compound  space group  case  functional  remark  result
GaSiO3  I41/a  carriers: electrons  HSE06 with spin-orbit coupling where it matters, at 300 K  -  conduction-band DOS effective mass from HSE06 1.93 m_0
CaZn2P2(10-11) grown on Si3Ge(110) [diamond structure (100)]  -  -  r²SCAN+rVV10  -  smallest cross-interface atomic separation 2.28 Å; interface dipole -1.05 eV
Cu(110)/Cu3TaS4(110) interface, fit 3  -  -  r²SCAN+rVV10 with HSE06 band edges  this method failed a lab check: a barrier's change between two metals on one substrate  electron Schottky barrier 1.25 eV; hole Schottky barrier 1.59 eV
Fm-3m Cu(111) on P63/mmc Li3P(0001)  -  -  r²SCAN+rVV10  -  smallest cross-interface atomic separation 2.27 Å; interface dipole 2.88 eV
R32 Ni3S2(10-11) on P4/nmm SrTiN2(001)  -  -  r²SCAN+rVV10  -  smallest cross-interface atomic separation 1.86 Å; interface dipole 2.65 eV
NiAl(110)/Zr-terminated CaZrO3(010) (orthorhombic perovskite type) stack  -  -  r²SCAN+rVV10  -  interfacial separation 2.17 Å
TaN(10-10) (P-62m) grown on Ga2Te5(100)  -  -  r²SCAN+rVV10  this method failed a lab check: work of separation  interface separation energy 2.12 J/m^2
Re(0001) grown on Sr3GeO(100)  -  -  r²SCAN+rVV10  -  smallest cross-interface atomic separation 2.62 Å; interface dipole 3.04 eV
I4/mmm In(110) on I4/mmm Mn2Au(001), fit 2  -  -  r²SCAN+rVV10  -  interface separation energy 2.36 J/m^2; smallest cross-interface atomic separation 2.93 Å; ΔΦ (In relative to Mn2Au) -0.662 eV
calcium nickel phosphide Ca2Ni6P5  Pmmn  -  r²SCAN  the crystal is unstable  −ΔE for reaction with Mg(s) 3.32 eV per Mg atom
SnZr on amorphous Al2O3  -  -  r²SCAN  a learned potential made the glass  work function Φ of the detached electrode 3.92 eV; work of separation W_sep without relaxation 0.979 J/m^2
Ta(110) grown on AgAlSe2(110)  -  -  r²SCAN+rVV10  this method failed a lab check: work of separation  interface separation energy 2.41 J/m^2
ZnSiN2(120)/ScAlN2(100) [wurtzite (11-20)] heterostructure  -  -  r²SCAN+rVV10 with HSE06 band edges  -  band offset VBM(ZnSiN2) − VBM(ScAlN2) 0.377 eV; band offset CBM(ZnSiN2) − CBM(ScAlN2) 1.05 eV
P63/mmc Sr(0001) on Pmc21 AlGaN2(100) [wurtzite (11-20)]  -  -  r²SCAN+rVV10  this method failed a lab check: work of separation  interface separation energy 1.80 J/m^2
Fddd TiGe2(111) on Fm-3m TiC(100)  -  -  r²SCAN+rVV10  -  interface separation energy 1.77 J/m^2; smallest cross-interface atomic separation 1.94 Å; ΔΦ (TiGe2 relative to TiC) -0.156 eV
In(110) grown on ZrGe2(010)  -  -  r²SCAN+rVV10  -  interface separation energy 1.72 J/m^2; smallest cross-interface atomic separation 2.76 Å; ΔΦ (In relative to ZrGe2) -0.270 eV
I-42d CuAlS2(110) on Fm-3m CdF2(110)  -  -  r²SCAN+rVV10 with HSE06 band edges  -  band offset VBM(CuAlS2) − VBM(CdF2) 4.43 eV; band offset CBM(CuAlS2) − CBM(CdF2) 2.34 eV
SnWO4(110)/cubic C(100) heterostructure, fit 3  -  -  r²SCAN+rVV10 with HSE06 band edges  -  band offset VBM(SnWO4) − VBM(C) -0.355 eV; band offset CBM(SnWO4) − CBM(C) -3.88 eV
C2/m Zn2V2O7(110) on P63mc AlN(10-10)  -  -  r²SCAN+rVV10  -  interface separation energy 1.89 J/m^2; smallest cross-interface atomic separation 1.83 Å; interface dipole -0.261 eV
CrGeTe3(0001) grown on InN(0001)A, fit 2  -  -  r²SCAN+rVV10  -  interface separation energy 1.30 J/m^2; smallest cross-interface atomic separation 1.81 Å
KMnF3(111) grown on ZnO(11-20)  -  -  r²SCAN+rVV10  -  interface separation energy 1.07 J/m^2; smallest cross-interface atomic separation 1.94 Å; interface dipole -0.0397 eV
Rh(100) grown on TiAlN2(001) [rock salt (100)]  -  -  r²SCAN+rVV10  -  interface separation energy 4.06 J/m^2; smallest cross-interface atomic separation 2.11 Å; ΔΦ (Rh relative to TiAlN2) 3.53 eV
NbC(100) grown on ZrC(100)  -  -  r²SCAN+rVV10  -  interface separation energy 1.73 J/m^2; smallest cross-interface atomic separation 1.38 Å; ΔΦ (NbC relative to ZrC) -0.400 eV
BaSe(100)/AlGaAs2(112) [zincblende (110)] heterostructure  -  -  r²SCAN+rVV10 with HSE06 band edges  -  band offset VBM(BaSe) − VBM(AlGaAs2) -0.946 eV; band offset CBM(BaSe) − CBM(AlGaAs2) -0.0283 eV